formula & space group & case & lab value & functional & result \\
\hline
ε-Mn₄N & - & - & ordered moment = 3.8 μB (for Mn, 1a site) & r2SCAN & density of electronic states g(E) within roughly 0.4 eV on either side of the Fermi level 0.788 states/eV per atom; DOS spin polarization near E_F -50.59 %; maximum atom-resolved spin moment 3.973 μ_B \\
ZrTiZnGa & I-4m2 & Li dopant on a Ga site, 20% Li & - & LAK & density of electronic states g(E) within roughly 0.4 eV on either side of the Fermi level 0.708 states/eV per atom \\
La2Pd2PAsO2 & P4mm & Sn substituting for As, 1 in 4 & - & AM05 & density of electronic states g(E) within roughly 0.4 eV on either side of the Fermi level 0.370 states/eV per atom \\
cubic ScN & - & Hf dopant on a Sc site, 3.7% Hf & - & PBEsol & density of electronic states g(E) within roughly 0.4 eV on either side of the Fermi level 0.060 states/eV per atom \\
Sr2MgCu3As4 & C222 & - & - & MGGAC & density of electronic states g(E) within roughly 0.4 eV on either side of the Fermi level 0.123 states/eV per atom \\
SrSb₂ & P2₁/m & Zr dopant on a Sr site, 1 in 8 & - & r2SCAN & density of electronic states g(E) within roughly 0.4 eV on either side of the Fermi level 0.304 states/eV per atom \\
Hf2NiAl3 & R-3m & Nb substituting for Hf, 1 in 8 & - & r2SCAN & density of electronic states g(E) within roughly 0.4 eV on either side of the Fermi level 0.715 states/eV per atom \\
Hf₂Pd₂Cu₂InGa & P-4m2 & neutral missing Ga atom, 32-atom cell & - & HSE06 & density of electronic states g(E) within roughly 0.4 eV on either side of the Fermi level 0.312 states/eV per atom \\
Sc2AgGa & Fm-3m & neutral C interstitial, 32-atom cell & - & N12 & density of electronic states g(E) within roughly 0.4 eV on either side of the Fermi level 0.759 states/eV per atom \\
BaRhPtIn₂ & P4/nmm & neutral missing Pt atom, 30-atom cell & - & MS1 & density of electronic states g(E) within roughly 0.4 eV on either side of the Fermi level 0.492 states/eV per atom \\
FeRh₄AuGa₂ & P4/mmm & neutral antisite Fe on the Au sublattice, 32-atom cell & - & HSE06 & density of electronic states g(E) within roughly 0.4 eV on either side of the Fermi level 0.325 states/eV per atom; DOS spin polarization near E_F -21.73 %; net spin magnetisation per cell 25.19 μ_B; maximum atom-resolved spin moment 3.683 μ_B \\
Mg₂Ga & P6₃/mmc & In dopant on a Mg site, 1 in 36 & - & PBEsol & density of electronic states g(E) within roughly 0.4 eV on either side of the Fermi level 0.387 states/eV per atom \\
Hf₂In₅ & P4/mbm & - & - & PBEsol & density of electronic states g(E) within roughly 0.4 eV on either side of the Fermi level 0.516 states/eV per atom \\
Ba₂MnPt₃Sn₄ & P-4m2 & - & - & PBEsol & density of electronic states g(E) within roughly 0.4 eV on either side of the Fermi level 0.568 states/eV per atom; DOS spin polarization near E_F -5.44 %; maximum atom-resolved spin moment 3.649 μ_B \\
Zr₃Te₂ & I4/mmm & - & - & TPSS & density of electronic states g(E) within roughly 0.4 eV on either side of the Fermi level 0.719 states/eV per atom \\
SrHf₃As₄ & P6₃/mmc & Ti dopant on a Hf site (site 2 of 2), 1 in 18 & - & r2SCAN & density of electronic states g(E) within roughly 0.4 eV on either side of the Fermi level 0.345 states/eV per atom \\
Mg₃Y₃CuZnAl & P-6 & Lu dopant on an Y site, 1 in 9 & - & r2SCAN & density of electronic states g(E) within roughly 0.4 eV on either side of the Fermi level 0.684 states/eV per atom \\
Ir₃RhIn₄ & I4/mmm & neutral missing Ir atom (8-fold site), 32-atom cell & - & HISS & density of electronic states g(E) within roughly 0.4 eV on either side of the Fermi level 0.324 states/eV per atom \\
Mg₁₅CdRh₈ & Imm2 & - & - & r2SCAN & density of electronic states g(E) within roughly 0.4 eV on either side of the Fermi level 0.384 states/eV per atom \\
L12 Fe₃Ge & - & Re dopant on a Fe site, 8.33% Re & - & HISS & density of electronic states g(E) within roughly 0.4 eV on either side of the Fermi level 0.249 states/eV per atom; DOS spin polarization near E_F -5.79 %; net spin magnetisation per cell 31.7 μ_B; maximum atom-resolved spin moment 3.125 μ_B \\
MnTe2 & Cmcm & Nb substituting for Mn, 1 in 8 & - & HSE06 & density of electronic states g(E) within roughly 0.4 eV on either side of the Fermi level 0.238 states/eV per atom; DOS spin polarization near E_F 24.25 %; net spin magnetisation per cell 3.634 μ_B; maximum atom-resolved spin moment 4.112 μ_B \\
Ba₂Ti₂O₅ & P4/mmm & - & - & PBEsol & density of electronic states g(E) within roughly 0.4 eV on either side of the Fermi level 0.379 states/eV per atom \\
Ba₂CoZnN & P4/mmm & Ir dopant on a Co site, 1 in 6 & - & vdW-DF3-opt2 & density of electronic states g(E) within roughly 0.4 eV on either side of the Fermi level 0.625 states/eV per atom \\
Rh₄NiZnIn₂ & P4/mmm & Ag dopant on a Zn site, 1 in 4 & - & PBEsol & density of electronic states g(E) within roughly 0.4 eV on either side of the Fermi level 0.774 states/eV per atom; DOS spin polarization near E_F -33.40 %; net spin magnetisation per cell 7.708 μ_B; maximum atom-resolved spin moment 0.902 μ_B \\